Computed values

At the r²SCAN level, BeCu2ZrS4 (space group C2) shows a calculated electronic band gap of 1.42 eV. At the r²SCAN+rVV10 level, C2H5N7O4 (space group P21/c) (at p = 1.5 GPa) shows a calculated electronic band gap of 2.45 eV.